Computed values

With HSE06 hybrid DFT, we obtain for the vacancy-lanthanum pair (V(O)–La(Hf)) in monoclinic HfO2 in P21/c, monoclinic (O sublattice position coordinated by 3 Hf atoms, mean separation 2.08 Å, total spin magnetization 1 μB (charge state 0), 0 μB (charge state -1)) a transition level above valence band (0/-1) of 4.60 eV and a transition level below conduction band (0/-1) of 1.12 eV.